Computed values

Sr2Ca3Zn2 [C2/m] by PET-MAD-S 1.6 (machine-learned potential) → bulk modulus B 18 GPa
Zr2Si2TeSe [P4mm], In incorporated on the Si sublattice, on 1 of 8 sublattice sites by r2SCAN meta-GGA → average DOS within approximately ±0.4 eV of the Fermi level 0.225 states/eV per atom
Ru2Co2NiSi10 [C2/m] by PET-OMat-S (machine-learned potential) → bulk modulus B 156 GPa
Mg2Sn2P3As [C2] by HISS → computed largest energy gap near the Fermi level 2.264 eV, computed electronic gap between occupied and empty levels 2.264 eV